bare TiN(100) surface, reaction Ru(cymene)(chd) → Ru(cymene)* + chd* (Ru(cymene)(chd) = (1,3-cyclohexadiene)(p-cymene)ruthenium) at a full inhibitor layer of aniline (bound by aniline → C6H6N* + ½ H2; 4.5 per nm²), 1.78 nm² surface unit cell, gas-phase pressure of 10 Pa / transition-state theory on rev-vdW-DF2//r2SCAN+rVV10 (remark: not checked against measurements; a surface atom is drawn up, over an unknown barrier; from a constrained structure, not a true saddle; with estimated vibrations) / log10 of the rate constant from the adsorbed state in s⁻¹ at 250 °C: -46.9
amorphous SiO2 with 4.1 OH per nm², reaction [C4H12NSi]* + Mo(MeCp)(CO)2(NO) → [C4H12NSi]Mo(MeCp)(CO)(NO)* + CO (Mo(MeCp)(CO)2(NO) = dicarbonyl(methylcyclopentadienyl)(nitrosyl)molybdenum) at a full inhibitor layer of bis(dimethylamino)dimethylsilane (bound by SiMe2(NMe2)2 + H* → SiC4H12N* + C2H7N; 2.1 per nm²), 1.45 nm² cell, gas at 10 Pa / transition-state theory on HSE06-D3(BJ)//r2SCAN+rVV10 (remark: not checked against measurements; an unconfirmed saddle; one patch of a glass that a learned potential made; the slab has a lower form; with estimated vibrations) / log10 of the rate constant from the adsorbed state in s⁻¹ at 250 °C: -6.4
a-HfO2 with an OH site density of 6.7 sites/nm², reaction O-H* + HfCpCl3 → O-HfCl3* + CpH (HfCpCl3 = trichloro(cyclopentadienyl)hafnium) at a full inhibitor layer of butanethiol (bound by BuSH + OH* → C4H9S* + H2O; 3.3 per nm²), 1.19 nm² surface unit cell, gas-phase pressure of 10 Pa / transition-state theory on optB88-vdW//r2SCAN+rVV10 (remark: not checked against measurements; an unconfirmed saddle; one patch of a glass that a learned potential made; with estimated vibrations) / log10 of the rate constant from the adsorbed state in s⁻¹ at 250 °C: -6.7
Si(100)-(2×1), with one H on each dimer atom, carrying the product of Ru(dmbd)(CO)3 → Ru(dmbd)(CO)2* + CO, reaction Ru(dmbd)(CO)2* + H2 → Ru(dmbd)(CO)(H2)* + CO, 1.18 nm² surface unit cell, gas-phase pressure of 10 Pa / transition-state theory on ωB97M-V//r2SCAN+rVV10 (remark: not checked against measurements; other bonds change too) / log10 of the rate constant from the adsorbed state in s⁻¹ at 250 °C: -4.0
Cu(111) (clean surface), reaction [C4H9S]* + Si(OH)(OtBu)3 → OH* + [C4H9S]Si(OtBu)3 (Si(OH)(OtBu)3 = tris(tert-butoxy)(hydroxy)silane) at a full inhibitor layer of butanethiol (bound by BuSH → C4H9S* + ½ H2; 6.1 per nm²), less one molecule per cell,, 1.48 nm² surface unit cell, gas-phase pressure of 10 Pa / transition-state theory on rev-vdW-DF2//r2SCAN+rVV10 (remark: not checked against measurements; a surface atom is drawn up, over an unknown barrier; an inhibitor lifts off the surface, over an unknown barrier; from a constrained structure, not a true saddle; with estimated vibrations) / log10 of the rate constant from the adsorbed state in s⁻¹ at 250 °C: -21.2
OH-terminated wz-CoO(0001), 5.7 bridge-bonded OH per nm², a model for cobalt's native oxide, reaction MoO2Cl2 → MoO2Cl* + Cl* at a full inhibitor layer of butanethiol (bound by BuSH + OH* → C4H9S* + H2O; 5.7 per nm²), less one molecule per cell,, 1.40 nm² surface unit cell, gas-phase pressure of 10 Pa / transition-state theory on HSE06-D3(BJ)//r2SCAN+rVV10 (remark: not checked against measurements; from a constrained structure, not a true saddle; the top may be a constrained point on the way into the layer; with estimated vibrations) / log10 of the rate constant from the adsorbed state in s⁻¹ at 400 °C: 7.4
bare Ru(0001), reaction [C6H5S]* + Ru(EtCp)2 → EtCp* + [C6H5S]Ru(EtCp)* (Ru(EtCp)2 = bis(ethylcyclopentadienyl)ruthenium) at a full inhibitor layer of benzenethiol (bound by PhSH → C6H5S* + ½ H2; 1.9 per nm²), 1.57 nm² cell, gas at 10 Pa / transition-state theory on optB88-vdW//r2SCAN+rVV10 (remark: not checked against measurements; from a constrained structure, not a true saddle; with estimated vibrations) / log10 of the rate constant from the adsorbed state in s⁻¹ at 250 °C: -20.7
W(110) (clean surface), reaction WF6 → WF5* + F* at a full inhibitor layer of bis(dimethylamino)dimethylsilane (bound by SiMe2(NMe2)2 → SiC4H12N* + C2H6N*; 1.3 per nm²), less one molecule per cell,, 1.48 nm² surface unit cell, gas-phase pressure of 10 Pa / transition-state theory on rev-vdW-DF2//r2SCAN+rVV10 (remark: not checked against measurements; with estimated vibrations) / log10 of the rate constant from the adsorbed state in s⁻¹ at 400 °C: 9.7